Computed values

- NbFe2P2 (space group Pnma): DFT-r2SCAN E_f -0.5 eV per atom
- GdMg₄Pt (space group P6̄2m): DFT-r2SCAN E_f -0.3 eV per atom
- CoAlO₃ (space group R3c): DFT-r2SCAN E_f -2.3 eV per atom
- Mn₃Cr₂Se₆ (space group C2/m): DFT-r2SCAN E_f -0.8 eV per atom
- Na2S2O6 (space group C2/m): DFT-PBE E_f -1.6 eV per atom; vs expt.: Na2S2O6 (phase not stated): formation enthalpy -399.9 kcal/mol (298 K)
- AgVOF5 (space group P4): r2SCAN+U+rVV10 E_f -2.2 eV per atom
- NaCa₃FeO₅ (space group C2/m): r2SCAN+U E_f -2.6 eV per atom
- Tc3N2 (space group P3m1): DFT-r2SCAN E_f -0.1 eV per atom
- LuAlCl6 (space group R3): r2SCAN+rVV10 E_f -2.2 eV per atom
- Sr₅Fe₃O₁₀ (space group P4/mmm): DFT-r2SCAN E_f -2.5 eV per atom
- KSc₂InTe₄ (space group C2/m): HSEsol E_f -1.2 eV per atom
- MnVTe₂ (space group P3̄m1): DFT-r2SCAN E_f -0.6 eV per atom
- Ca2FeRhO6 (space group P21/c): r2SCAN+U E_f -2.1 eV per atom
- V₄FeB₂P (space group I4/mcm): DFT-r2SCAN E_f -0.8 eV per atom
- RbTc2O3F3 (space group Fdd2): r2SCAN+rVV10 E_f -2.1 eV per atom
- Y2NCl3 (space group C2/c): DFT-r2SCAN E_f -2.5 eV per atom